With RPBE on r2SCAN geometries, we obtain for a recoiling N atom in Si3N4 (β-Si3N4 structure, on a threefold axis, bonded to 3 Si, 182-atom cell at 0 K, kicked along [-0.17 -0.01 0.19 -1], 70° from pointing at a bonded neighbour, on a line that passes 1.2 Å from the N atom 3.8 Å ahead, one trajectory after a recoil of 15.7 eV) (remark: not checked against measurements) a trajectory maximum of E_pot − E_pot(perfect crystal) of 12.30 eV.

With r2SCAN molecular dynamics, we obtain for a recoiling O atom in SiO2 (α-quartz structure, bonded to 2 Si, 180-atom cell at 0 K, kicked along [-0.02 0.02 0.01 -1], 43° from pointing at a bonded neighbour, on a line that passes 1.1 Å from the Si atom 1.2 Å ahead, one trajectory after a recoil of 22.6 eV) a potential energy relative to the perfect crystal at 2.73 fs of 3.03 eV, a potential energy relative to the perfect crystal at 4.1 fs of 5.51 eV, a potential energy relative to the perfect crystal at 5.55 fs of 6.25 eV, a potential energy relative to the perfect crystal at 8.76 fs of 6.21 eV, a potential energy relative to the perfect crystal at 12.19 fs of 8.90 eV and a potential energy relative to the perfect crystal at 19.08 fs of 11.96 eV.

Calculations on a struck Si lattice atom in silicon (Fd-3m) (single 11.9 eV recoil event, 4 Si nearest neighbours, 144-atom supercell at 0 K, initial velocity ~3° from [-2-1-1] and 59° from the vector to one of those neighbours, aimed to miss the Si atom 4.4 Å ahead by 0.8 Å) with r2SCAN meta-GGA (remark: not checked against measurements) yield a trajectory maximum of E_pot − E_pot(perfect crystal) of 10.79 eV.